ZrMoN2 (10-15) surface (P63/mmc) by r2SCAN meta-GGA => work function 3.7 eV
Ni2SnO5 (P-3m1) by r2SCAN+U+rVV10 => energy of formation -1.0 eV/atom
Sn2Ge (Cmcm) by r2SCAN meta-GGA => energy of formation 0.0 eV/atom
CaAs2 (P21/m) by r2SCAN meta-GGA => net moment 0.0 μB/atom
LaYCo2Ni6B2 (P6/mmm) by GGA-PBEsol => density 8.13 g/cm³, states at Fermi level 0.80 per eV per atom
V9Fe4B2 (Cmmm) by r2SCAN meta-GGA => density 6.63 g/cm³, energy above competing phases 40 meV/atom, cohesive energy 5.16 eV/atom, states at Fermi level 0.70 per eV per atom
Mn4Rh4C (I4/mmm) by r2SCAN meta-GGA => largest atomic moment 4.08 μB, magnetisation 0.10 T, size of the spin polarisation at Fermi level 2 %, lead of parallel spins over the best other order -123 meV per magnetic atom
SrCa2LaNiFeNb2O12 (Cc) by r2SCAN meta-GGA => largest atomic moment 3.77 μB, magnetisation 0.00 T, lead of parallel spins over the best other order -98 meV per magnetic atom